DFT results

CsF5LaNa in C2/c
functional: HSE06
calculated smallest direct gap: 8.05 eV
calculated band gap including spin-orbit coupling: 8.00 eV

Rb2CoMnS4 in Fddd
functional: r²SCAN+rVV10
formation enthalpy: -1.02 eV atom⁻¹

HfSc3Zn8 in P3m1
functional: r²SCAN
Sc 3d partial density of states at the Fermi level per eV per Sc atom: 1.23
Hf 5d partial density of states at the Fermi level per eV per Hf atom: 1.34
Zn 3d partial density of states at the Fermi level per eV per Zn atom: 0.015

Al2BaS4 in P4/nbm
functional: r²SCAN+rVV10
bulk elastic modulus: 38 GPa

Cl6MnRbSe in P1
functional: r²SCAN+U+rVV10
magnetisation μ_0M: 0.18 T

GeNa2Te4U in P2/m
functional: r²SCAN+rVV10
effective electron mass in the b direction: 2.4 m_e
electron effective mass along an axis tilted 3 degrees from [10−1]: 7.8 m_e
electron effective mass along an axis tilted 4 degrees from [101]: 14 m_e

C36H16N4O2 in P-1
functional: r²SCAN+rVV10
C 2p orbital occupancy per atom: 2.6
C 2p-band center vs. VBM (occupied states): -5.51 eV
H 1s orbital occupancy per atom: 0.7
H 1s-band center vs. VBM (occupied states): -6.31 eV
O 2p orbital occupancy per atom: 4.6
O 2p-band center vs. VBM (occupied states): -4.01 eV

TaNbVMo in Imm2
functional: r²SCAN
V_zz(Mo): 2.54 ×10²¹ V/m²
Mo-site field-gradient asymmetry parameter: 0.99
absolute value of the nuclear quadrupole coupling constant of molybdenum: 1.35 MHz
highest ν_NQR(Mo): 0.358 MHz

Ba2AuIn in P4/mmm
functional: r²SCAN
bare conduction-electron plasma energy E_p: 3.80 eV
smallest principal value of unscreened ħω_p: 3.70 eV
energy of the lowest plasmon mode: 8.86 eV
negative of the ratio of the real to the imaginary part of the permittivity at 633 nm: 0.79
solar absorptance at zero transmittance: 39 %
visible light transmission (VLT) through a 10 nm film: 52 %

Ag4Mg5Sn in P4/mmm
functional: r²SCAN
C11: 80.7 GPa
C12: 55.9 GPa
C13: 58.1 GPa
C33: 69.5 GPa
C44: 27.2 GPa
C66: 43.0 GPa

AgGa2Zn in P4/mmm
functional: r²SCAN
mean Bader atomic volume of silver: 18.3 Å^3
mean Bader atomic volume of zinc: 14.5 Å^3
mean Bader atomic volume of gallium: 16.7 Å^3

Ag2In2S6Si in Cc
functional: r²SCAN shifted to the HSE06 gap
refractive index along the b axis at 589 nm: 2.53
index of refraction at 589 nm for light polarized 35° from the c-axis: 2.56
n(589 nm) at 15° from the a axis: 2.57

SbSe3Ti in Pnma
functional: r²SCAN+rVV10
Ti 3d orbital occupancy per atom: 2.7
occupied Ti 3d band center relative to the Fermi level: -2.44 eV
Sb 5s orbital occupancy per atom: 1.9
occupied Sb 5s band center relative to the Fermi level: -9.44 eV
Sb 5p orbital occupancy per atom: 2.5
Se 4p orbital occupancy per atom: 4.5

AgCeSSe2Sr in Cmcm
functional: r²SCAN+rVV10
m_h* (∥ a): 36 m_e

MoZn3Zr4 in P4/mmm
functional: r²SCAN
Zr 4d partial density of states at the Fermi level per eV per Zr atom: 0.69
Mo 4d partial density of states at the Fermi level per eV per Mo atom: 0.92
Zn 3d partial density of states at the Fermi level per eV per Zn atom: 0.013

B12Th in Fm-3m
functional: r²SCAN
reflection dip wavelength λ_dip: 720 nm
reflectance at the local minimum of the reflection spectrum: 17 %